Calculated properties

crystal	space group	functional	result
Hf₃TiP₄	P3m1	r2SCAN meta-GGA	avg. Bader charge (Hf) 1.77 e; avg. Bader charge (Ti) 1.51 e; avg. Bader charge (P) -1.70 e
LaMg₂Cu₂Sn₂	R3̄m	r2SCAN meta-GGA	avg. Bader charge (La) 1.45 e; avg. Bader charge (Mg) 1.49 e; avg. Bader charge (Cu) -0.63 e; avg. Bader charge (Sn) -1.58 e
Ni₁₂CuSb₃	P4/mmm	r2SCAN meta-GGA	avg. Bader charge (Ni) -0.09 e; avg. Bader charge (Cu) 0.03 e; avg. Bader charge (Sb) 0.34 e
NbV₅Ru₄	P4/mmm	r2SCAN meta-GGA	avg. Bader charge (Nb) 0.01 e; avg. Bader charge (V) 0.93 e; avg. Bader charge (Ru) -1.16 e
HfFeSb	F4̄3m	r2SCAN meta-GGA	avg. Bader charge (Hf) 1.42 e; avg. Bader charge (Fe) -0.72 e; avg. Bader charge (Sb) -0.71 e
V10Si6P	P-31m	r2SCAN meta-GGA	avg. Bader charge (V) 0.88 e; avg. Bader charge (Si) -1.23 e; avg. Bader charge (P) -1.42 e
InGa₄Sb₅	R3m	r²SCAN+rVV10	avg. Bader charge (In) 0.50 e; avg. Bader charge (Ga) 0.38 e; avg. Bader charge (Sb) -0.40 e
Li₃CuF₇	Cm	r2SCAN meta-GGA	avg. Bader charge (Li) 0.92 e; avg. Bader charge (Cu) 1.81 e; avg. Bader charge (F) -0.65 e
Rb3TiF6	P-1	r²SCAN+U	avg. Bader charge (Rb) 0.91 e; avg. Bader charge (Ti) 2.19 e; avg. Bader charge (F) -0.82 e
YFe6Ga6	Immm	r2SCAN meta-GGA	avg. Bader charge (Y) 1.61 e; avg. Bader charge (Fe) -0.10 e; avg. Bader charge (Ga) -0.17 e
MgZnTe₂	R3m	r²SCAN+rVV10	avg. Bader charge (Mg) 1.60 e; avg. Bader charge (Zn) 0.62 e; avg. Bader charge (Te) -1.11 e
Rb5AuO2Se	P4/mmm	r²SCAN+rVV10	avg. Bader charge (Rb) 0.79 e; avg. Bader charge (Au) 0.05 e; avg. Bader charge (O) -1.24 e; avg. Bader charge (Se) -1.51 e
BaGeTeO₆	P3̄1c	r2SCAN meta-GGA	avg. Bader charge (Ba) 1.71 e; avg. Bader charge (Ge) 2.53 e; avg. Bader charge (Te) 3.41 e; avg. Bader charge (O) -1.27 e
La₃Ni₂Rh₄	P1̄	r2SCAN meta-GGA	avg. Bader charge (La) 1.29 e; avg. Bader charge (Ni) -0.34 e; avg. Bader charge (Rh) -0.80 e
Ni₅AgGa₄	P4/mmm	r2SCAN meta-GGA	avg. Bader charge (Ni) -0.27 e; avg. Bader charge (Ag) -0.09 e; avg. Bader charge (Ga) 0.35 e
K2SeCl4	I4/mmm	r²SCAN+rVV10	avg. Bader charge (K) 0.87 e; avg. Bader charge (Se) 0.59 e; avg. Bader charge (Cl) -0.58 e
KHgCo2Cl8	P-1	r²SCAN+U+rVV10	avg. Bader charge (K) 0.90 e; avg. Bader charge (Hg) 0.99 e; avg. Bader charge (Co) 1.28 e; avg. Bader charge (Cl) -0.56 e
CsBiSiS₄	P2₁/c	r²SCAN+rVV10	avg. Bader charge (Cs) 0.84 e; avg. Bader charge (Bi) 1.43 e; avg. Bader charge (Si) 2.70 e; avg. Bader charge (S) -1.24 e
Mn2RhSe4	Cm	r2SCAN meta-GGA	avg. Bader charge (Mn) 1.16 e; avg. Bader charge (Rh) 0.36 e; avg. Bader charge (Se) -0.67 e
SrLa₂Ir	R3̄m	r2SCAN meta-GGA	avg. Bader charge (Sr) 0.22 e; avg. Bader charge (La) 0.94 e; avg. Bader charge (Ir) -2.06 e
La₂Ru	Pnma	r2SCAN meta-GGA	avg. Bader charge (La) 0.97 e; avg. Bader charge (Ru) -1.94 e
Hf₃TiC₂As₂	P3m1	r2SCAN meta-GGA	avg. Bader charge (Hf) 1.85 e; avg. Bader charge (Ti) 1.62 e; avg. Bader charge (C) -2.16 e; avg. Bader charge (As) -1.42 e
BaAuF	Cmcm	r²SCAN+rVV10	avg. Bader charge (Ba) 1.57 e; avg. Bader charge (Au) -0.71 e; avg. Bader charge (F) -0.86 e
La2YGa4	Immm	r2SCAN meta-GGA	avg. Bader charge (La) 1.19 e; avg. Bader charge (Y) 1.67 e; avg. Bader charge (Ga) -1.01 e